Simulation summary

At the PET-MAD-S 1.6+D3(BJ) (machine-learned potential) level, BiSbI6 [P312] shows a shear modulus (Hill average) of 6.34 GPa, a Young's modulus (Hill average) of 15.93 GPa, an elastic constant C11 of 25.92 GPa, an elastic constant C12 of 7.22 GPa, an elastic constant C13 of 4.16 GPa and an elastic constant C33 of 17.72 GPa.

At the LDA level, CsRb2TaO8 [I-42m] shows a shear modulus (Hill average) of 16.13 GPa, a Young's modulus (Hill average) of 42.93 GPa, an elastic constant C11 of 90.32 GPa, an elastic constant C12 of 40.99 GPa, an elastic constant C13 of 17.51 GPa and an elastic constant C33 of 61.57 GPa.

According to PET-OMat-S (machine-learned potential), PtNiAl2 [Pmn2_1, #31] has a shear modulus (Hill average) of 49.02 GPa, a Young's modulus (Hill average) of 132.4 GPa, a Poisson's ratio (Hill average) of 0.350, a longitudinal speed of sound in a polycrystal of 4.828 km/s, a transverse speed of sound in a polycrystal of 2.317 km/s and an elastic Debye temperature of 321.9 K.

According to MACE-MPA-0 (machine-learned potential), PdNiGe2 [Pmn2_1, #31] has a shear modulus (Hill average) of 44.25 GPa, a Young's modulus (Hill average) of 118.1 GPa, a Poisson's ratio (Hill average) of 0.335, a longitudinal speed of sound in a polycrystal of 4.579 km/s, a transverse speed of sound in a polycrystal of 2.281 km/s and an elastic Debye temperature of 307.9 K.

At the PET-OMat-S (machine-learned potential) level, Li6Sb2SeS5 [P1, #1] shows a shear modulus (Hill average) of 17.95 GPa, a Young's modulus (Hill average) of 41.24 GPa, a highest zone-centre vibration of the computed cell of 364.8 cm⁻¹, an energy of mixing from Li3SbS3 and Li3SbSe3 in the R-3 structure of 2.190 meV/atom, a Poisson's ratio (Hill average) of 0.149 and a longitudinal speed of sound in a polycrystal of 3.852 km/s.

At the PET-MAD-S 1.6+D3(BJ) (machine-learned potential) level, Sc3Al2InN6 [Cm] shows a shear modulus (Hill average) of 123.7 GPa, a Young's modulus (Hill average) of 304.7 GPa, a highest zone-centre vibration of the computed cell of 760.3 cm⁻¹, an energy of mixing from ScInN2 and ScAlN2 in the Cm structure of 66.15 meV/atom, a Poisson's ratio (Hill average) of 0.232 and a longitudinal speed of sound in a polycrystal of 8.325 km/s.

According to PET-MAD-S 1.6 (machine-learned potential), RuPdGeSi [P2_1, #4] has a shear modulus (Hill average) of 74.32 GPa, a Young's modulus (Hill average) of 196.1 GPa, a Poisson's ratio (Hill average) of 0.320, a longitudinal speed of sound in a polycrystal of 5.516 km/s, a transverse speed of sound in a polycrystal of 2.841 km/s and an elastic Debye temperature of 393.9 K.

According to SevenNet-0 (machine-learned potential), Cd6Zn3HgSe2Te8 [C2, #5] has a shear modulus (Hill average) of 10.49 GPa, a Young's modulus (Hill average) of 28.69 GPa, a highest zone-centre vibration of the computed cell of 165.4 cm⁻¹, an energy of mixing from Cd3Hg2SeTe4 and Cd3Zn2SeTe4 in the I-4m2 structure of 0.603 meV/atom, a Poisson's ratio (Hill average) of 0.368 and a longitudinal speed of sound in a polycrystal of 2.978 km/s.

At the PET-OMat-S (machine-learned potential) level, Fe6Sn3Si2Ge [P-6m2] shows a shear modulus (Hill average) of 61.35 GPa, a Young's modulus (Hill average) of 156.3 GPa, an elastic constant C11 of 201.4 GPa, an elastic constant C12 of 80.74 GPa, an elastic constant C13 of 58.12 GPa and an elastic constant C33 of 238.8 GPa.

At the PET-MAD-S 1.6 (machine-learned potential) level, Li4La4SiGe5 [Cm] shows a shear modulus (Hill average) of 38.74 GPa, a Young's modulus (Hill average) of 94.74 GPa, a highest zone-centre vibration of the computed cell of 424.3 cm⁻¹, an energy of mixing from Li2La2Ge3 and Li2La2Si3 in the Cmcm structure of -6.541 meV/atom, a Poisson's ratio (Hill average) of 0.223 and a longitudinal speed of sound in a polycrystal of 4.512 km/s.

According to SevenNet-l3i5 (machine-learned potential), BeZn3O4 [Cm] has a shear modulus (Hill average) of 48.98 GPa and a Young's modulus (Hill average) of 131.5 GPa.

According to PET-OMat-S (machine-learned potential), MnFeNi4Pt2 [I4/mmm, #139] has a shear modulus (Hill average) of 94.77 GPa, a Young's modulus (Hill average) of 240.2 GPa, a highest zone-centre vibration of the computed cell of 270.5 cm⁻¹, an energy of mixing from MnFeNi6 and MnFePt6 in the Fm-3m structure of -43.73 meV/atom, a Poisson's ratio (Hill average) of 0.267 and a longitudinal speed of sound in a polycrystal of 4.946 km/s.

According to PET-OMAD-S (machine-learned potential), TiNbGeSi3 [C2, #5] has a shear modulus (Hill average) of 109.1 GPa, a Young's modulus (Hill average) of 261.9 GPa, a Poisson's ratio (Hill average) of 0.201, a longitudinal speed of sound in a polycrystal of 7.160 km/s, a transverse speed of sound in a polycrystal of 4.382 km/s and an elastic Debye temperature of 590.7 K.

According to PET-OMat-S (machine-learned potential), Cd4P6ICl [C2] has a shear modulus (Hill average) of 21.57 GPa, a Young's modulus (Hill average) of 54.66 GPa, a highest zone-centre vibration of the computed cell of 444.6 cm⁻¹, an energy of mixing from Cd2P3Cl and Cd2P3I in the C2/c structure of 3.328 meV/atom, a Poisson's ratio (Hill average) of 0.267 and a longitudinal speed of sound in a polycrystal of 3.851 km/s.

According to MACE-MPA-0 (machine-learned potential), In2PAs [I-42d] has a shear modulus (Hill average) of 25.22 GPa, a Young's modulus (Hill average) of 66.61 GPa, an elastic constant C11 of 81.92 GPa, an elastic constant C12 of 51.84 GPa, an elastic constant C13 of 52.00 GPa and an elastic constant C33 of 81.66 GPa.

At the GFN1-xTB (tight binding) level, ordered Si0.25Ge0.75 [P-4m2, #115] shows a shear modulus (Hill average) of 35.83 GPa, a Young's modulus (Hill average) of 92.28 GPa, an energy of mixing from Si and Ge in the Fd-3m structure of -34.92 meV/atom, a Poisson's ratio (Hill average) of 0.288, a longitudinal speed of sound in a polycrystal of 5.284 km/s and a transverse speed of sound in a polycrystal of 2.885 km/s.

According to PET-MAD-S 1.6 (machine-learned potential), WGeSi [Cmmm] has a shear modulus (Hill average) of 153.4 GPa, a Young's modulus (Hill average) of 362.6 GPa, a Poisson's ratio (Hill average) of 0.182, a longitudinal speed of sound in a polycrystal of 5.965 km/s, a transverse speed of sound in a polycrystal of 3.719 km/s and an elastic Debye temperature of 503.8 K.

At the MACE-MPA-0 (machine-learned potential) level, Nb3MoN4 [Pmm2, #25] shows a shear modulus (Hill average) of 163.2 GPa, a Young's modulus (Hill average) of 431.2 GPa and a Poisson's ratio (Hill average) of 0.321.

At the GFN1-xTB (tight binding) level, zinc blende Si0.5Ge0.5 shows a shear modulus (Hill average) of 39.33 GPa, a Young's modulus (Hill average) of 100.7 GPa, an elastic constant C11 of 114.7 GPa, an elastic constant C12 of 57.28 GPa, an elastic constant C44 of 48.59 GPa and a Poisson's ratio (Hill average) of 0.280.

At the PET-OMat-S (machine-learned potential) level, B6N3As2P [P31m, #157] shows a shear modulus (Hill average) of 116.0 GPa, a Young's modulus (Hill average) of 288.5 GPa, a highest zone-centre vibration of the computed cell of 926.0 cm⁻¹, an energy of mixing from B2NP and B2NAs in the P3m1 structure of 0.118 meV/atom, a Poisson's ratio (Hill average) of 0.243 and a Vickers hardness (empirical estimate) of 17.52 GPa.

At the PET-OMat-S (machine-learned potential) level, Zn3CdSe2S2 [Pm, #6] shows a shear modulus (Hill average) of 24.82 GPa, a Young's modulus (Hill average) of 65.07 GPa, a highest zone-centre vibration of the computed cell of 302.3 cm⁻¹ and an energy of mixing from Zn2SeS and Cd2SeS in the Pmn21 structure of 8.590 meV/atom.

According to PET-MAD-S 1.6 (machine-learned potential), AlGa5As6 [P31m] has a shear modulus (Hill average) of 40.13 GPa, a Young's modulus (Hill average) of 100.0 GPa and an energy of mixing from GaAs and AlAs in the P63mc structure of 1.629 meV/atom.

At the PET-MAD-S 1.6 (machine-learned potential) level, In3Ga3SbAs5 [Cm] shows a shear modulus (Hill average) of 29.97 GPa, a Young's modulus (Hill average) of 76.17 GPa, a highest zone-centre vibration of the computed cell of 240.2 cm⁻¹, an energy of mixing from InGaSb2 and InGaAs2 in the R3m structure of -5.838 meV/atom, a Poisson's ratio (Hill average) of 0.271 and a Vickers hardness (empirical estimate) of 4.526 GPa.

According to PBE+D3(BJ), ordered MgCl0.5Br1.5 [P2/m, #10] has a shear modulus (Hill average) of 11.65 GPa, a Young's modulus (Hill average) of 29.17 GPa and a Poisson's ratio (Hill average) of 0.252.